Calculated properties

trigonal CrPtSe2 in P-3m1, No. 164 / MACE-MPA-0 (machine-learned potential) / formation enthalpy: -0.16 eV per atom
orthorhombic Ga2AlNSb2 in Imm2, No. 44 / PET-OMat-S (machine-learned potential) / formation enthalpy: -0.04 eV per atom